Computed values

Formula  Case  Method  Remark  Quadrupole coupling eQVzz/h of ¹⁴N [MHz]  Net spin on the atom (in its Voronoi cell) [electrons]
w-aluminium nitride  complex formed by Be on the Al site and Ge on the Al site (Be_Al–Ge_Al), charge -1, spin 1/2, about Cs symmetry, nucleus: N with 3 Al at 1.86 to 1.89 Å and 1 Ge at 2.00 Å, 2.0 Å from the atom with the most spin, mean of 2 alike  r2SCAN on HSE06 geometries  this charge is never the stable one  1.42  0.145
wurtzite gallium mononitride  complex formed by F on the N site and Mg on the Ga site (F_N–Mg_Ga), charge 0, spin 1/2, about C1 symmetry, nucleus: N with 4 Ga at 1.93 to 1.95 Å, 1.95 Å from the atom with the most spin  r2SCAN on HSE06 geometries  this charge is never the stable one  -0.11  0.080